Computed values

Formula, Symmetry, Method, D_calc [g/cc], Energy relative to the most stable decomposition products [meV per atom], Cohesive energy per atom [eV atom⁻¹], Total density of states (TDOS) at EF [per eV per atom]
LiNi2Al, Fm-3m, r²SCAN, 5.64, 20, 3.98, 0.34